Calculated properties

| Formula | Symmetry | Case | Theory | Remark | Result |
|---|---|---|---|---|---|
| RuHg₂Mg₂O₆ | C2/m | - | r2SCAN | - | V_zz(Hg) -68.9 ×10²¹ V/m²; mercury electric field gradient (EFG) asymmetry parameter 0.09 |
| In₃AuPt₂Y₃ | P6̄2m | - | r2SCAN | - | Au quadrupolar coupling constant C_Q (absolute value) 202 MHz; highest NQR transition frequency for Au 101 MHz |
| KAuCl2 | R-3m | - | r²SCAN+rVV10 | - | Au quadrupolar coupling constant C_Q (absolute value) 508 MHz; highest NQR transition frequency for Au 254 MHz |
| KNb3O8 | Cmcm | Hf on Nb's site, site 4c at 0 0.76 0.25, in the growth that favours it most | r²SCAN with HSE06 band edges | - | energy of defect formation with the Fermi level at the gap centre 1.30 eV |
| ordered Sn₀.₁₂₅Ge₀.₈₇₅Te | R3m | In-for-Sn substitution (InSn) | r²SCAN+rVV10 with HSE06 band edges | - | ε(0/1-) − E_v 0.00 eV; E_c − ε(0/1-) 0.55 eV |
| HfTiAu | P4/nmm | - | r2SCAN | - | V_zz(Hf) -3.67 ×10²¹ V/m²; Hf quadrupolar coupling constant C_Q (absolute value) 299 MHz; highest NQR transition frequency for Hf 64.2 MHz |
| Ge/Al0.3125Ga0.6875P0.625Sb0.375 on Ge(110) | - | - | HSE06 with spin–orbit coupling | this method failed a lab check: barrier for electrons | conduction band step from Ge to Al₀.₃₁₂₅Ga₀.₆₈₇₅P₀.₆₂₅Sb₀.₃₇₅ 0.165 eV |
| InGaN (6.25% In)/InAlN (31.25% In) heterojunction, coherently strained to (101̄0)-oriented ZnO | - | - | HSE06 with spin–orbit coupling | this method failed a lab check: barrier for holes | valence band step from In₀.₃₁₂₅Al₀.₆₈₇₅N to In₀.₀₆₂₅Ga₀.₉₃₇₅N 0.288 eV |